Computed values

cubic Cu (No. 225), S–S solute pair (both atoms on Cu lattice sites), separated by 4.45 Å, their lattice sites by 4.37 Å, 2 host atoms adjacent to both, 108-site supercell
functional: DFT-r2SCAN
relaxation volume change ΔV_rel on pairing: -0.2 Å3
largest displacement among the host lattice atoms: 0.05 Å
Bader charge on S: -0.75 e
minimum S-Cu distance: 2.53 Å
displacement of S from the ideal lattice site: 0.04 Å